Computed values

* In3Ga2N5 (Cm): DFT-PBEsol lattice constant a 5.864 Å, lattice constant b 3.385 Å, lattice constant c 14.07 Å
* Al3NAsSb (Cm, No. 8), neutral N vacancy (site 1 of 2), 36-atom cell, μ_i = μ_i(pure element): vdW-DF2 (remark: doubtful: it includes the strain energy of another functional's geometry) defect formation energy 2.05 eV
* CrMoV2 (110) (P4/mmm, No. 123), slab thickness = 8.4 Å: BEEF-vdW work function 4.77 eV
* Sc2CF2, neutral F vacancy in a sheet, 35-atom simulation cell: DFT-PBEsol height between the outermost atoms 4.815 Å, mean outward shift of the defect site's first shell of neighbours 0.127 Å, largest shift of a host atom 0.128 Å
* Ag2BiO3 (Pnn2), Hg substituting for Ag (3-fold site), 1 in 8: DFT-PBEsol (remark: doubtful) mean distance from the doped site to its 3 nearest neighbours 2.194 Å
* YIr4Ga6 (I-42m), (001) surface, 4.6 Å film: HISS work function 4.95 eV
* SnGeSb4Te8 (C2/m, No. 12): r2SCAN+rVV10 volume 31.9 Å³/atom
* La2Pt3As (Fmmm), Bi substituting for As, 1 in 6: DFT (r2SCAN) density of states within about 0.4 eV of the Fermi level 0.442 states/eV per atom
* Ga4Zn3PtLa2 (P-4m2, No. 115): HSEsol density of states within about 0.4 eV of the Fermi level 0.366 states/eV per atom
* InK3Br4 (100) (I4/mmm, No. 139), slab thickness = 6.5 Å: hybrid DFT (HSE06) mean distance to the nearest neighbour 3.210 Å, distance between the film's outermost nuclei 3.478 Å, shortest distance between two atoms 3.092 Å
* RuCrTa6 (I4/mmm, No. 139), substitutional Fe impurity at the Ru site, sublattice concentration 1/4: SevenNet-0 (machine-learned potential) substitution energy 0.70 eV
* Cu3Ag2 (10-11) (R-3m, No. 166), slab thickness = 7.0 Å: PET-OMat-S (machine-learned potential) surface energy 1.04 J/m2
* Cu3Mg2P (P6_3/mmc, No. 194): DFT (LDA) density of states within about 0.4 eV of the Fermi level 0.234 states/eV per atom
* Hg3Cd2SeTe4 (C2, No. 5): DFT (r2SCAN) density 6.890 g/cm³, mean distance to the nearest neighbour 2.759 Å, lattice constant a 14.50 Å, lattice constant b 6.489 Å, lattice constant c 10.25 Å, β of the conventional cell 135.0 °
* HgSe (P42/mnm): ωB97X (remark: doubtful) computed widest gap near the Fermi level 2.488 eV, computed gap between filled and empty levels 2.488 eV; vs observed: HgSe (F-43m): band gap 0.0 eV (zero-gap material)
* Co7Pd2Ni (P3m1): PET-OMat-S (machine-learned potential) energy of formation 0.06 eV/atom
* FeLaSi2 (11-20) (R-3m, No. 166), slab thickness = 3.9 Å: PBEsol+DMFT largest lasting moment of a d shell in the paramagnet 1.825 μB, largest instantaneous moment of a d shell 2.252 μB, mass enhancement of the quasiparticles 3.498
* Sn3In12Mg (P4/mmm, No. 123), neutral Sn-on-In antisite (site 4 of 5), 32-atom simulation cell: DFT (r2SCAN) density of states within about 0.4 eV of the Fermi level 0.413 states/eV per atom
* LiScAs2O7 (C2), neutral O vacancy (site 2 of 4), 33-atom cell, from the pure elements: hybrid DFT (HSE06) defect formation energy 2.31 eV
* ordered In0.75Ga0.25Se (Cm, No. 8): r2SCAN+D3(BJ) lattice constant a 7.925 Å, lattice constant b 33.48 Å, lattice constant c 3.952 Å
* YAsS (010) (Pnma, No. 62), slab thickness = 5.7 Å: DFT-PBEsol mean distance to the nearest neighbour 2.628 Å, distance between the film's outermost nuclei 3.811 Å, shortest distance between two atoms 2.569 Å
* CoMg7Ge6O21 (R-3, No. 148), intermediate pair configuration: DFT-PBEsol (remark: doubtful) interaction energy of the pair (negative for attraction) -0.079 eV
* Pt3Ba8S (R-3m, No. 166): PET-OMAD-S (machine-learned potential) elastic constant C44 25.46 GPa, Poisson's ratio (Hill average) 0.155
* ordered Si0.375Ge0.625O2 (P1, No. 1): mBEEF (remark: doubtful: it includes the strain energy of another functional's geometry) energy of formation -2.30 eV/atom
* AgBa2LiP2 (11-20) (P-6m2, No. 187), slab thickness = 8.9 Å: WC computed band gap 0.70 eV
* SnSr4O6 (R-3c, No. 167), substitutional Bi impurity at the Sn site, sublattice concentration 1/4: PBE0 computed widest gap near the Fermi level 1.943 eV, computed gap between filled and empty levels 1.852 eV, net spin moment of the cell 1 μB, largest spin moment on one atom 0.154 μB
* AuY2Si2 (100) (P4/mbm, No. 127), slab thickness = 10.2 Å: r2SCAN+rVV10 (remark: doubtful: it includes the strain energy of another functional's geometry) surface energy 1.53 J/m2
* BaSr2Al2SnO9 (P-3m1): vdW-DF (remark: doubtful: it includes the strain energy of another functional's geometry) energy of formation -2.73 eV/atom
* Ni3PdTiZr2As4 (Pm, No. 6), substitutional Ir impurity at the Pd site, sublattice concentration 1/4: DFT-PBEsol computed gap between filled and empty levels 0.000 eV
* Al5Cu4Ni (101) (P4/mmm, No. 123), slab thickness = 11.6 Å: hybrid DFT (HSE06) work function 4.43 eV
* Ni4Pt5Co (P4/mmm, No. 123), substitutional Zn impurity at the Pt site (site 2 of 3), dopant: Zn, 20%: DFT (r2SCAN) density of states within about 0.4 eV of the Fermi level 0.933 states/eV per atom, spin polarisation near the Fermi level -51.41 %, net spin moment of the cell 5.878 μB, largest spin moment on one atom 2.130 μB
* In5Ag (I4/mcm, No. 140), substitutional Pb impurity at the In site (9-fold site), sublattice concentration 1/20: r2SCAN+SOC density of states within about 0.4 eV of the Fermi level 0.407 states/eV per atom